Ba3Zn2O5 (P2_1/c, no. 14) by r2SCAN+rVV10 -> magnetic moment 0.00 μB per atom
Cu3ScIr2O6 (P6_3/mcm, no. 193) by r2SCAN -> magnetic moment 0.00 μB per atom
ordered Sc0.2Ga0.8N (P3m1, no. 156) by r2SCAN (remark: the magnetic order is undecided) -> magnetic moment 0.00 μB per atom
AlAsO4 (C2221) by HSE06 -> magnetic moment 0.00 μB per atom
CrNi8Si2 (Immm, no. 71) by r2SCAN -> magnetic moment 0.00 μB per atom
Bi3O2S3 (I4/mmm, no. 139) by r2SCAN+D4 -> magnetic moment 0.00 μB per atom
AuGaSiF6 (P1) by r2SCAN -> magnetic moment 0.00 μB per atom
Nb3Ge5 (C2, no. 5) by r2SCAN -> magnetic moment 0.00 μB per atom
BaLa5Ir3 (P-6m2, no. 187) by r2SCAN -> magnetic moment 0.00 μB per atom
La12Ni7 (Im-3, no. 204) by r2SCAN -> magnetic moment 0.00 μB per atom
CuMnGaO4 (Imma, no. 74) by r2SCAN+rVV10 -> magnetic moment 0.43 μB per atom
TiSbO2 (C2/c, no. 15) by r2SCAN+U -> magnetic moment 0.00 μB per atom
TiMoRe2 (Fm-3m) by r2SCAN -> magnetic moment 0.00 μB per atom
Au2TaF3 (C2/m, no. 12) by r2SCAN -> magnetic moment 0.00 μB per atom
HgGe2Bi2 (P-1) by r2SCAN+rVV10 -> magnetic moment 0.00 μB per atom
GaRhSb2O8 (Imm2, no. 44) by r2SCANh -> magnetic moment 0.00 μB per atom
V2OCl4 (Pmmn) by r2SCAN+U+rVV10 -> magnetic moment 0.00 μB per atom
LuMn2Ge2 (I4/mmm, no. 139) by r2SCAN -> magnetic moment 0.00 μB per atom
TaGe9 (Pmma, no. 51) by r2SCAN -> magnetic moment 0.00 μB per atom
Sc3Al2B3O12 (Ia-3d) by r2SCAN -> magnetic moment 0.00 μB per atom
CaLa3Mg5 (Immm, no. 71) by r2SCAN (remark: the magnetic order is undecided) -> magnetic moment 0.10 μB per atom
InTi2RuO5 (P-1) by r2SCAN+U -> magnetic moment 0.00 μB per atom
Ga5BiP4 (P1, no. 1) by r2SCAN+rVV10 -> magnetic moment 0.00 μB per atom
NaGaSn (F-43m, no. 216) by r2SCAN+rVV10 -> magnetic moment 0.00 μB per atom
V5Mn2Zn3 (Pm, no. 6) by r2SCAN -> magnetic moment 0.00 μB per atom
Ca2CuIn (P6_3/m, no. 176) by r2SCAN -> magnetic moment 0.00 μB per atom
trititanium pentoxide (C2/c, no. 15) by r2SCAN+U -> magnetic moment 0.00 μB per atom
YIrO4 (P21/c) by r2SCAN -> magnetic moment 0.00 μB per atom
Co2Al2S5 (I-4) by r2SCAN+rVV10 -> magnetic moment 0.00 μB per atom
GaSnTaO6 (P312, no. 149) by r2SCAN+rVV10 -> magnetic moment 0.00 μB per atom
Sc2RhO5 (Cmcm, no. 63) by r2SCAN -> magnetic moment 0.00 μB per atom
Ba3ZrO5 (P63/mmc) by r2SCAN -> magnetic moment 0.00 μB per atom